First-principles data

surface reaction CCO_ads → C2_ads + O_ads on Ru(0001) with 13.8 × 10¹⁴ cm⁻² of preadsorbed O, 1.02 nm² cell by r²SCAN+rVV10//rev-vdW-DF2 (remark: not checked against measurements) -> reaction energy with each species adsorbed separately 3.54 eV
dried amorphous SiO2 surface with strained, exposed Si and a free OH density of 1.4 nm⁻², O atom (in C5H13AlO; bonded to C and Al, and to Si of the surface) of reacted AlMe2(OiPr) (inserted into a surface Si-O bond), coverage 0.69 per nm² by PBEsol ΔSCF on r²SCAN+rVV10 geometries (remark: not checked against measurements; one small patch, and a learned potential made the glass; the surface is metastable, as it has a lower form; other products may be lower) -> O 1s XPS chemical shift vs. the O atom bonded to C and Al in gas-phase dimethylaluminium isopropoxide (DMAI) 2.31 eV
tetragonal PbTiO3 (P4mm), Cu at the Ti position by DFT-r2SCAN (remark: this charge state isn't settled) -> net atomic charge of Cu from Bader analysis, defect charge state +1 1.44 e, net atomic charge of Cu from Bader analysis, defect charge state -1 1.42 e, net atomic charge of Cu from Bader analysis, defect charge state -2 1.22 e, net atomic charge of Cu from Bader analysis, defect charge state -3 0.82 e
bare WC(0001), ending in W, reaction SiMe3(NMe2) → C5H14NSi* + H* (by C-H scission; SiMe3(NMe2) = (dimethylamino)trimethylsilane), 0.88 nm² cell by rev-vdW-DF2//r²SCAN+rVV10 (remark: not checked against measurements) -> ΔE_r for forming the adsorbed products from the non-interacting reactants, with the surface annealed -2.74 eV
reaction TiH2(g) + e⁻ → TiH⁺(g) + H⁻(g) + e⁻ by ωB97M-V//ωB97X-D3(BJ) (remark: not checked against measurements) -> thermodynamic threshold (T = 0 K) 8.48 eV
gaseous TiCp2Me, name: bis(cyclopentadienyl)(methyl)titanium by binary-encounter-Bethe (BEB) theory on Hartree-Fock orbitals with an ωB97M-V threshold (remark: not checked against measurements; Hartree-Fock's electronic state may differ from DFT's) -> 50 eV total electron ionisation (EI) cross-section 27.6 Å², 70 eV total electron ionisation (EI) cross-section 29.0 Å², 100 eV total electron ionisation (EI) cross-section 28.1 Å², 200 eV total electron ionisation (EI) cross-section 22.1 Å², 500 eV total electron ionisation (EI) cross-section 13.0 Å², 1000 eV total electron ionisation (EI) cross-section 7.85 Å²
(111) slab in vacuum with 4 cation layers cleaved from bulk cubic HfO2 (space group P-43m), bare, held to its symmetry by r²SCAN+rVV10 (remark: this method missed its lab check; keeps its phase only while its symmetry is held) -> interlayer relaxation between cation layers 1 and 2 relative to the bulk (numbered from the surface with the higher vacuum level) -1.8 %, interlayer relaxation between cation layers 2 and 3 relative to the bulk (numbered from the surface with the higher vacuum level) 0.1 %, interlayer relaxation between cation layers 3 and 4 relative to the bulk (numbered from the surface with the higher vacuum level) -1.9 %
complex of WHCl4 with SiH3SiH2Cl formed when WCl5 and Si2H6 exchange ligands in the gas phase, doublet by ωB97X-D3(BJ) -> S_rel (298 K, 1 bar, separated reactants as zero) -147.0 J/(mol K), net charge of the first reactant fragment from Hirshfeld population analysis -0.11 e, net unpaired spin population on the atoms from the first reactant 1.01
hydroxylated (-111) surface of monoclinic ZrO2 with 4.5 bridging OH groups per nm², N atom (in C7H12HfNO; bonded to 2 C and Hf, and to Zr of the surface) of the adsorbed product of the step O-Hf(C5H5)(NMe2)2* + H2O → O-Hf(C5H5)(NMe2)(OH)* + HNMe2 (earlier: HfCp(NMe2)3 binds at O-H and loses NMe2 as HNMe2), coverage 0.75 per nm² by r²SCAN ΔSCF on r²SCAN+rVV10 geometries (remark: not checked against measurements; the product may have lower forms) -> N 1s core-level shift relative to N bonded to 2 C and one Hf in gas-phase CpHf(NMe2)3 -0.09 eV, initial-state N 1s CLS (ref.: N bonded to 2 C and Hf in gas-phase HfCp(NMe2)3) 0.98 eV, ΔBE_final(N 1s) (screening term, vs N bonded to 2 C and Hf in gas-phase HfCp(NMe2)3) -1.07 eV
F/monolayer MoSe2 (freestanding), coverage 0.66 per nm² by RPBE-D3//r²SCAN+rVV10 (remark: not checked against measurements) -> E_ad (negative values indicate attraction to the surface) -1.67 eV, adsorption energy using one-half the total energy of free F2 as the zero -0.69 eV
bare (110) face of molybdenum, reaction MoCl5 → MoCl4* + Cl* at a full inhibitor layer of 1,2,4-triazole (bound by triazole → C2H3N3*; 2.6 per nm²), 1.54 nm² cell by optB88-vdW//r²SCAN+rVV10 (remark: not checked against measurements) -> reaction energy from the separated reactants to the adsorbed products -3.49 eV
gas-phase dissociation GeMe3(CH2Ph) → GeMe2(CH2Ph) + CH3 by B2GP-PLYP-D3(BJ)//ωB97X-D3(BJ) (remark: not checked against measurements) -> bond cleavage energy at 0 K 3.37 eV